Calculations on the band of the O-H stretch of OH bonded to Si (one mode per cell) at the reacting site after the step O-H* + SiH2I2 → O-SiH2I* + HI on alpha-cristobalite SiO2 (101) surface carrying 4.9 × 10¹⁴ single silanols/cm² (lateral cell size 1.6 nm²) with rev-vdW-DF2 (remark: such values missed their lab check in r2SCAN+rVV10; the product may have lower forms) yield a harmonic wavenumber of 3708 cm-1.